DFT results

ZrTiCuIn in P4mm by r²SCAN -> occupation n_4d per Zr atom 3.2, occupied Zr 4d band center relative to the Fermi level -1.78 eV, occupation n_3d per Ti atom 2.9, occupied Ti 3d band center relative to the Fermi level -1.71 eV, occupation n_3d per Cu atom 9.6, occupied Cu 3d band center relative to the Fermi level -3.50 eV
monoclinic SnAs$_{2}$O$_{4}$ in P2$_{1}$/c, no. 14 by HSE -> theoretical band gap 3.46 eV
tetragonal FeNiIr$_{6}$ in P4/mmm, no. 123 by r²SCAN -> modulus of rigidity 162 GPa, Young's modulus 414 GPa, Poisson's ratio 0.28, D$_{calc}$ 19.3 g/cm^3, incompressibility K 310 GPa, A^U 0.36
elpasolite Cs$_{2}$NaCeCl$_{6}$ by HSE -> size of the largest magnetic moment inside any cerium atomic sphere 0.98 Bohr magnetons
tetragonal Zr$_{4}$In$_{2}$N in I4$_{1}$/amd, no. 141 by r²SCAN -> ε$_{2}$^inter(0.5 eV) 47, ε$_{2}$^inter(0.75 eV) 40, ε$_{2}$^inter(1 eV) 31, ε$_{2}$^inter(1.25 eV) 30, ε$_{2}$^inter(1.5 eV) 24, ε$_{2}$^inter(2 eV) 24
monoclinic La$_{6}$Ir$_{3}$Sn in P2$_{1}$/m, no. 11 by r²SCAN -> elastic stiffness C11 67.2 GPa, elastic stiffness C12 46.6 GPa, elastic stiffness C13 46.0 GPa, elastic stiffness C22 95.7 GPa, elastic stiffness C23 52.8 GPa, elastic stiffness C33 78.2 GPa
monoclinic CuH$_{2}$P$_{2}$O$_{7}$ in C2/c, no. 15 by r2SCAN+rVV10 -> electron effective mass along [100] 43 mₑ
orthorhombic GdO(NO$_{3}$) in Aem2, no. 39 by r2SCAN+rVV10 shifted to the HSE06 gap -> absorption threshold for vertical transitions at α = 1 μm⁻¹ 5.08 eV, theoretical E$_{onset}$ − E$_{g}$ 0.37 eV, absorption threshold for vertical transitions at α = 10 μm⁻¹ 5.58 eV, α$_{direct}$ at λ = 589 nm 0.00 per μm, η$_{max}$ of an ideal 0.5 μm thick solar cell (direct transitions only) 0.0 %
orthorhombic Hf$_{5}$Ru$_{6}$Al in Immm, no. 71 by r²SCAN -> Fermi-level DOS projected onto Hf 5d orbitals (per eV per Hf atom) 0.12, Fermi-level DOS projected onto Ru 4d orbitals (per eV per Ru atom) 0.13, Fermi-level DOS projected onto Al 3p orbitals (per eV per Al atom) 0.19
rhombohedral Tl$_{2}$U$_{3}$HfO$_{12}$ in R$\bar{3}$m, no. 166 by r²SCAN -> energy separation ΔE to the next valence band 0.05 eV
tetragonal Ca$_{4}$Sb$_{2}$Te in I$\bar{4}$2d, no. 122 by r2SCAN+rVV10 -> convex hull distance ΔE$_{hull}$ 0.0 meV per atom, cohesive energy (E$_{coh}$) 3.86 eV/atom, D$_{calc}$ 4.20 g/cm^3, SOC-corrected formation energy -1.439 eV/atom
orthorhombic CoRu$_{5}$Al$_{6}$ in Immm, no. 71 by r²SCAN -> magnetic moment 0.00 μB per atom
Sr2Pt3AlSi4 in P-4m2 by r²SCAN -> shortest Pt–Si bond length 2.44 Å, shortest Al–Si bond length 2.57 Å, shortest Sr–Si bond length 3.21 Å
Sr2NiCuAl4 in Amm2 by r²SCAN -> elastic stiffness C11 122 GPa, elastic stiffness C12 33.7 GPa, elastic stiffness C13 27.3 GPa, elastic stiffness C22 140 GPa, elastic stiffness C23 28.3 GPa, elastic stiffness C33 81.5 GPa
orthorhombic Ti$_{3}$Ir$_{2}$Si$_{3}$ in Cmcm, no. 63 by r²SCAN -> real relative permittivity (n² − k²) at 633 nm 4.3, imaginary part of the dielectric function at 633 nm 24
Cs5AgO2Se in P4/mmm by r2SCAN+rVV10 -> elastic stiffness C11 39.6 GPa, elastic stiffness C12 9.2 GPa, elastic stiffness C13 16.0 GPa, elastic stiffness C33 46.5 GPa, elastic stiffness C44 5.9 GPa, elastic stiffness C66 5.9 GPa